First-principles data

With DD-PBE0 on HSE06 geometries, we obtain for a Hg_Ge center in rutile GeO2 (charge +1, spin 1/2, about D2h symmetry, nucleus: Ge with 6 O at 1.86 to 1.94 Å, 3.49 Å from the atom with the most spin, mean of 4 alike) an e²qQ/h of ⁷³Ge of 18.9 MHz and a Voronoi spin population of the atom of 0.000 electrons.